Crystal  Symmetry  Case  Functional  Remark  Result
AlSiAsO₅  P1̄, triclinic  -  r2SCAN meta-GGA  -  net spin moment 0.00 Bohr magnetons per atom
TaMg₃ON₃  R3m, rhombohedral  -  r2SCAN meta-GGA  -  density 6.49 g cm⁻³; ΔE vs. competing phases 54 meV per atom; atomization energy per atom 5.47 eV/atom
Sr₂PtSb₂ (strontium platinum antimonide)  Cmc2₁, orthorhombic  (021) surface plane  r2SCAN meta-GGA  may be polar  surface energy γ 0.76 J/m2
intermetallic LuNi₂Cu₂Be  Cmmm, orthorhombic  -  r2SCAN meta-GGA  -  lowest principal value of ρe-ph at 300 K from the r2SCAN functional 8.03 micro-ohm cm; ratio of the largest to the smallest principal resistivity calculated with r2SCAN 1.55; r2SCAN electron-phonon resistivity at 77 K in the Ziman approximation 1.42 micro-ohm cm; r2SCAN phonon-limited TCR at 300 K 0.384 % per K; Drude relaxation time at 300 K (r2SCAN) 17.2 fs; intraband plasma energy at the r2SCAN level 5.28 eV
LaCaHOCl₂  P4/nmm, tetragonal  -  r2SCAN meta-GGA  -  V/N 18.4 Å^3/atom
Bi2Th2O6Se  Pnnm  -  HSE06 hybrid DFT  -  formation energy -2.59 eV/atom
Ti₂N (titanium nitride)  Pbcn, orthorhombic  -  DFT (PBEsol)  -  net spin moment 0.00 Bohr magnetons per atom
intermetallic Ta₃In₅Pb₂Bi₅  P4/nmm, tetragonal  -  DFT (PBEsol)  -  net spin moment 0.00 Bohr magnetons per atom